First-principles data

With DFT (r2SCAN), we obtain for Y2CoSi2 (space group C2/m) a d ln μ/d ln V of the magnetic moment μ of 1.70 and a modulus of hydrostatic compression of 98.3 GPa.
With DFT (r2SCAN), we obtain for monoclinic Ti2MnLi3S6 (space group No. 12) a magnetic moment per atom of 0.0 μB/atom.
Calculations on monoclinic C16H21N3 (space group No. 9) with hybrid DFT (HSE06) yield a calculated energy band gap of 4.3 eV.
Calculations on PrY3V4O16 (space group C222) with DFT (r2SCAN) yield an electron effective mass me* along the a direction of 1.0 m_e, a conduction-band effective mass along c of 1.4 m_e and an electron m* (∥ b) of 1.4 m_e.